Computed values

compound & space group & case & theory & remark & substitution energy E$_{sub}$ [eV] \\
\hline
WMoSTe$_{3}$ & #8 & arsenic replacing tellurium (As$_{Te}$) (site 1 of 3), 1 out of 12 & rVV10 & doubtful: it relaxed to a cell whose proportions differ from the given one's by over 8% & 0.65 \\
GeGa$_{2}$O$_{4}$ & #40 & aluminum replacing gallium (Al$_{Ga}$), 1 out of 12 & PET-OMat-S (machine-learned potential) & - & -2.91 \\
In3PAsSb & P-4m2 & Mg substituting for In (next to 2 As and 2 P), 1 in 12 & MACE-MPA-0 (machine-learned potential) & - & -0.47 \\
TiNb$_{10}$ & #12 & tantalum replacing niobium (Ta$_{Nb}$) (site 1 of 5), 1 out of 30 & r²SCAN & - & 0.02 \\
InVO$_{4}$ & #63 & sodium replacing indium (Na$_{In}$), 1 out of 6 & HSE & - & 4.69 \\
InAl$_{5}$Sb$_{6}$ & #156 & lead replacing indium (Pb$_{In}$), 1 out of 4 & PBEsol+D3(BJ) & doubtful: it includes the strain energy of another functional's geometry & 1.15 \\
RbKAuSb & #11 & barium replacing rubidium (Ba$_{Rb}$), 1 out of 8 & SCAN+rVV10 & doubtful: it includes the strain energy of another functional's geometry & -0.03 \\
MoCo$_{6}$Al & #187 & nickel replacing cobalt (Ni$_{Co}$) (site 2 of 2), 1 out of 18 & GGA-PBEsol & - & -0.19 \\
Sn4Ga2Mn6Y & P6/mmm & substitutional cadmium impurity at the tin site (8-fold site), 1 out of 12 & r²SCAN & doubtful: it includes the strain energy of another functional's geometry & 0.73 \\
2H-AgAlO$_{2}$ & - & sulfur replacing oxygen (S$_{O}$), 1 out of 16 & vdW-DF-cx & doubtful: it includes the strain energy of another functional's geometry & 3.82 \\
PtTa2S4Se2 & - & Br substituting for Se in a sheet, 1 in 10 & DFT-LDA & doubtful: it includes the strain energy of another functional's geometry & -0.37 \\
As$_{2}$S$_{5}$ & #15 & iodine replacing sulfur (I$_{S}$) (site 2 of 3), 1 out of 20 & rMS-RPBEl & doubtful: it includes the strain energy of another functional's geometry & 0.04 \\
D03-ordered Fe$_{3}$Al & - & nickel replacing aluminum (Ni$_{Al}$), 1 out of 8 & r²SCAN & - & 0.33 \\
Ti$_{2}$SiMoC$_{4}$ & #156 & lead replacing silicon (Pb$_{Si}$) (site 1 of 2), 1 out of 6 & DFT-LDA & doubtful: it includes the strain energy of another functional's geometry & 2.38 \\
Li$_{2}$BeSiTe$_{4}$ & #82 & magnesium replacing beryllium (Mg$_{Be}$), 1 out of 4 & BEEF-vdW & - & -0.97 \\
Cr3Si-type Mo$_{3}$Sn & - & tantalum replacing tin (Ta$_{Sn}$), 1 out of 8 & r²SCAN+SOC & - & -0.08 \\